First-principles data

When the first transition state in the aqueous cleavage of the Ge-Ge bond of Ge(SiH3)2(OH)-GeH3 (a cluster model of SiGe) by HF2⁻ (3 further explicit waters, etchant at 1 mol/L, direct path with no adduct; at this point: Ge-F forms and Ge-Ge breaks) is calculated with ωB97M-V/SMD//B3LYP-D4 (remark: the vibrations don't confirm a saddle), the Wiberg bond index of the Ge–Ge bond to the leaving group is 0.13.
We ran ωB97M-V/SMD//B3LYP-D4 on the first transition state in the aqueous cleavage of the Ge-Ge bond of GeH2(OH)-GeH3 (a cluster model of germanium) by water (helped by H3PO4) (3 further explicit waters, etchant at 1 mol/L, direct path with no adduct; at this point: Ge-O forms, Ge-Ge breaks and H transfer) and found that its Wiberg bond index of the Ge–Ge bond to the leaving group is 0.18, its IAO partial charge of the central Ge is 1.11 e, its IAO charge on the leaving Ge is -0.37 e and its Wiberg bond index of the forming Ge–O bond is 0.69.
We ran ωB97M-V/SMD//B3LYP-D4 on the first transition state in the aqueous cleavage of the Ge-Ge bond of Ge(GeH3)(OH)2-GeH3 (a cluster model of germanium) by F⁻ (2 further explicit waters, etchant at 1 mol/L, associative path; at this point: Ge-F forms) and found that its Wiberg bond index of the Ge–Ge bond to the leaving group is 0.92, its IAO partial charge of the central Ge is 0.94 e, its IAO charge on the leaving Ge is 0.24 e and its Wiberg bond index of the forming Ge–F bond is 0.09.
We ran ωB97M-V/SMD//B3LYP-D4 on the third transition state in the aqueous cleavage of the Ge-Ge bond of Ge(OH)-Ge at a corner of a ten-atom cage cut from germanium and capped with H, as on a (111) face (a cluster model of germanium) by HF2⁻ (3 further explicit waters, etchant at 1 mol/L, associative path; at this point: 2 H transfers) and found that its Wiberg bond index of the Ge–Ge bond to the leaving group is 0.05, its IAO partial charge of the central Ge is 0.90 e and its IAO charge on the leaving Ge is -0.31 e.